DFT (r2SCAN) run on PdPtSn2Sr (space group I-4m2, no. 119) finished: mean Bader basin volume (Sr) = 20.0 Å³, mean Bader basin volume (Pd) = 23.2 Å³, mean Bader basin volume (Pt) = 27.2 Å³, mean Bader basin volume (Sn) = 24.5 Å³
DFT (r2SCAN) run on Ba2O6RhRu (space group C2/m, no. 12) finished: mean Bader basin volume (Ba) = 20.4 Å³, mean Bader basin volume (Rh) = 11.3 Å³, mean Bader basin volume (Ru) = 9.9 Å³, mean Bader basin volume (O) = 11.3 Å³
DFT (r2SCAN) run on Ca7F3KO12Si3 (space group P31c, no. 159) finished: mean Bader basin volume (K) = 17.1 Å³, mean Bader basin volume (Ca) = 11.7 Å³, mean Bader basin volume (Si) = 2.8 Å³, mean Bader basin volume (O) = 15.6 Å³, mean Bader basin volume (F) = 13.0 Å³
r2SCAN+rVV10 run on Cd2Sb3I (space group C2/c) finished: mean Bader basin volume (Cd) = 24.3 Å³, mean Bader basin volume (Sb) = 34.2 Å³, mean Bader basin volume (I) = 46.5 Å³
DFT (r2SCAN) run on CeO4Pa (space group R-3m, no. 166) finished: mean Bader basin volume (Ce) = 16.8 Å³, mean Bader basin volume (Pa) = 15.1 Å³, mean Bader basin volume (O) = 12.8 Å³
r2SCAN+U run on F4LiPu (space group I41/a, no. 88) finished: mean Bader basin volume (Li) = 3.1 Å³, mean Bader basin volume (Pu) = 17.3 Å³, mean Bader basin volume (F) = 14.7 Å³
DFT (r2SCAN) run on LaP6Y5 (space group C2/m, no. 12) finished: mean Bader basin volume (La) = 20.9 Å³, mean Bader basin volume (Y) = 15.3 Å³, mean Bader basin volume (P) = 31.3 Å³
DFT (r2SCAN) run on AuCuGa2S4 (space group I-4, no. 82) finished: mean Bader basin volume (Cu) = 13.9 Å³, mean Bader basin volume (Au) = 24.2 Å³, mean Bader basin volume (Ga) = 12.5 Å³, mean Bader basin volume (S) = 23.9 Å³
DFT (r2SCAN) run on calcium hydroxide (space group P21/c, no. 14) finished: mean Bader basin volume (Ca) = 11.7 Å³, mean Bader basin volume (O) = 15.6 Å³, mean Bader basin volume (H) = 2.2 Å³
DFT (r2SCAN) run on GaO12P4Tl (space group C2/m, no. 12) finished: mean Bader basin volume (Tl) = 29.6 Å³, mean Bader basin volume (Ga) = 6.6 Å³, mean Bader basin volume (P) = 2.9 Å³, mean Bader basin volume (O) = 16.1 Å³
r2SCAN+U run on FeLi4NiO6 (space group C2, no. 5) finished: mean Bader basin volume (Li) = 2.8 Å³, mean Bader basin volume (Ni) = 6.5 Å³, mean Bader basin volume (Fe) = 6.5 Å³, mean Bader basin volume (O) = 12.0 Å³
DFT (r2SCAN) run on Y3MnAl3Si2 (space group P-62m) finished: mean Bader basin volume (Y) = 15.8 Å³, mean Bader basin volume (Mn) = 21.9 Å³, mean Bader basin volume (Al) = 15.5 Å³, mean Bader basin volume (Si) = 29.6 Å³